According to r²SCAN+rVV10, arsenic trichloride (AsCl3) (space group P2_12_12_1) has a lattice energy of 60.2 kJ/mol and a lattice energy without the dispersion term of 24.6 kJ/mol.

At the r²SCAN+D4 level, AuTaCl7 (space group P1) shows a lattice energy of 135.4 kJ/mol and a lattice energy without the dispersion term of 44.7 kJ/mol.

According to r²SCAN+D4, C2PN3Cl4 (space group Cmcm) has a lattice energy of 86.3 kJ/mol.

At the optB86b-vdW level, mercury(II) bromide iodide (HgIBr) (space group Cmc2_1) shows a lattice energy of 96.2 kJ/mol.

At the r²SCAN+rVV10 level, Se8IBr (space group P1) shows a lattice energy of 194.1 kJ/mol.

According to r²SCAN+D4, PtXeF6 (space group P-1) has a lattice energy of 157.2 kJ/mol.

At the rev-vdW-DF2 level, HgHCl (space group P4/nmm) shows a lattice energy of 58.8 kJ/mol.

According to r²SCAN+D4, Au(AsF6)F2 (space group P-1) has a lattice energy of 75.5 kJ/mol.